Within RPBE, the Sn-doped Σ5 (001) twist grain boundary of fcc Ir (1.35 solute atoms per nm²) (remark: the same calculation in r2SCAN missed its lab check) is found to have a segregation energy from its most stable site in bulk Ir (negative if bound) (most stable site) of -0.86 eV.